- Co₃Ti₂HfGe₂Si (space group Pm, No. 6): RPBE (remark: doubtful: it includes the strain energy of another functional's geometry) energy of formation -0.60 eV per atom
- BaCuZnAs2 (space group I-4m2): PET-OMat-S (machine-learned potential) energy of formation -0.55 eV per atom